{"compound": "MnPbO3", "space_group": "R-3", "method": "SCAN", "maximum spin magnetic moment on a single atom [μB]": 2.670}